Simulation summary

* Si–O bond-breaking reaction of SiF3-OHf(OH)3 (a molecular model of hafnium silicate) with HF and H3O⁺ acting together in water, extra explicit H2O: 3, etchant: 1 mol/L, preassociated, mechanism: associative, path: alternative to lowest found: r2SCAN-D4/SMD//B3LYP-D4 (remark: this method missed its lab check; the metal has fewer neighbors than in many solids, so may react far more easily than its film; the metal may hold too few waters; forms with a further bridge, which can be much lower, were left out) Gibbs energy barrier at 25 °C (largest rise from the reactants or any minimum reached first) 39.4 kJ/mol
* BPSG dielectric containing three boron and two phosphorus atoms per 14 silicon atoms (represented by Si28B6P4O75), reaction B-O + H2S → B-SH + H-O of one molecule with one B-O bond, one bond selected for low product energy, r = 1.36 Å, CN(attacked B) = 3 O, CN(leaving O) = 1 B + 1 Si, angle at the leaving atom 149°: transition-state theory on r2SCAN+rVV10 (remark: not checked against measurements; the glass is a bond-switching model; no tunnelling or back reaction) log10 of the prefactor in s⁻¹ (including the zero-point term, 900 °C) 12.2